Computed values

ωB97M-V//ωB97X-D3(BJ) gives gaseous Co(CO)4 (name: tetracarbonylcobalt) (remark: far from the other functionals; a ground state's spin is unsure) an adiabatic ionization energy of 7.02 eV.

PBE0-D3(BJ)//ωB97X-D3(BJ) gives gaseous PtH (name: platinum monohydride) (remark: not checked against measurements; includes a large, rough spin-orbit shift; the ion may have a lower form) an adiabatic ionization energy of 9.44 eV.

PBE0-D3(BJ)//ωB97X-D3(BJ) predicts that gaseous Se(OH)(OiPr) (name: hydroxo(isopropoxo)selenium) (remark: not checked against measurements; the ion is at best metastable) has an adiabatic ionization energy of 8.10 eV.

ωB97M-V//ωB97X-D3(BJ) gives gaseous Cu(Me-amd) (name: (N,N'-dimethylacetamidinato)copper) (remark: not checked against measurements) an adiabatic ionization energy of 6.81 eV.

ωB97M-V//ωB97X-D3(BJ) predicts that gaseous Si(SiH3)F2 (name: difluoro(silyl)silicon) has an adiabatic ionization energy of 7.33 eV.

B2GP-PLYP-D3(BJ)//ωB97X-D3(BJ) predicts that gaseous IrF3Cl (name: chlorotrifluoroiridium) (remark: not checked against measurements; a ground state's spin is unsure) has an adiabatic ionization energy of 11.33 eV.

CCSD(T)//ωB97X-D3(BJ) predicts that gaseous SiClBr2 (name: dibromochlorosilyl radical) has an adiabatic ionization energy of 7.65 eV.

ωB97M-V//ωB97X-D3(BJ) gives gaseous B(vinyl)Cl (name: chloro(vinyl)boron) (remark: not checked against measurements) an adiabatic ionization energy of 6.51 eV.

B2GP-PLYP-D3(BJ)//ωB97X-D3(BJ) gives gaseous ZnEt(CF3) (name: ethyl(trifluoromethyl)zinc) (remark: not checked against measurements) an adiabatic ionization energy of 9.20 eV, an adiabatic electron affinity of 0.16 eV and an anion vertical detachment energy of 1.12 eV.

PBE0-D3(BJ)//ωB97X-D3(BJ) gives gaseous GaH2(NiPr2) (name: (diisopropylamido)dihydridogallium) (remark: not checked against measurements) an adiabatic ionization energy of 7.27 eV.

ωB97M-V//ωB97X-D3(BJ) gives gaseous NbCl3(SMe) (name: trichloro(methanethiolato)niobium) (remark: not checked against measurements) an adiabatic ionization energy of 7.61 eV.

ωB97M-V//ωB97X-D3(BJ) predicts that gaseous CH3NHC(CH2)CHC(CH3)NCH3 (remark: not checked against measurements) has an adiabatic ionization energy (the cation is rearranged) of 6.56 eV.

ωB97M-V//ωB97X-D3(BJ) predicts that gaseous CH3C(O)OCH2 (remark: not checked against measurements; a structure keeps a stray imaginary mode) has an adiabatic ionization energy of 7.15 eV.

CCSD(T)//ωB97X-D3(BJ) predicts that gaseous RuClBr2 (name: dibromochlororuthenium) (remark: not checked against measurements; a ground state's spin is unsure) has an adiabatic ionization energy of 9.19 eV.

ωB97M-V//ωB97X-D3(BJ) gives gaseous AlCl(NH2)2 (name: diamidochloroaluminium) (remark: not checked against measurements) an adiabatic ionization energy of 9.45 eV.

r2SCAN-D4//ωB97X-D3(BJ) gives gaseous Te(NH2)(NEtMe) (name: amido(ethylmethylamido)tellurium) (remark: not checked against measurements; the ion is at best metastable) an adiabatic ionization energy of 6.85 eV.

ωB97M-V//ωB97X-D3(BJ) predicts that gaseous LaCp (name: (cyclopentadienyl)lanthanum) (remark: not checked against measurements; a ground state's spin is unsure; spin-contaminated) has an adiabatic ionization energy of 4.76 eV, a vertical electron affinity of 0.52 eV and an adiabatic electron affinity of 0.56 eV.

r2SCAN-D4//ωB97X-D3(BJ) predicts that gaseous AlMe2F (name: fluorodimethylaluminium) has an adiabatic ionization energy of 9.36 eV.

ωB97M-V//ωB97X-D3(BJ) predicts that gaseous GaCl(NHtBu) (name: (tert-butylamido)chlorogallium) (remark: not checked against measurements) has an adiabatic ionization energy of 6.89 eV.

PBE0-D3(BJ)//ωB97X-D3(BJ) gives gaseous Ph (name: phenyl radical) an adiabatic ionization energy of 8.25 eV.

r2SCAN-D4//ωB97X-D3(BJ) predicts that gaseous PHF2 (name: difluorophosphine) (remark: not checked against measurements) has an adiabatic ionization energy of 10.07 eV.

ωB97M-V//ωB97X-D3(BJ) predicts that gaseous Co(CO)(NO)(N2) (name: carbonyl(dinitrogen)(nitrosyl)cobalt) (remark: not checked against measurements; spin-contaminated) has an adiabatic ionization energy of 7.03 eV and a vertical electron affinity of 0.84 eV.

CCSD(T)//ωB97X-D3(BJ) gives gaseous GaCl3(C2H4) (name: trichloro(ethylene)gallium) (remark: not checked against measurements; DFT may falsely share the charge between the ion's pieces) an adiabatic ionization energy (the cation is in loosely held pieces) of 10.12 eV.

PBE0-D3(BJ)//ωB97X-D3(BJ) gives gaseous Ir(OMe) (name: methoxoiridium) (remark: not checked against measurements) an adiabatic ionization energy of 8.17 eV and a vertical electron affinity of 1.21 eV.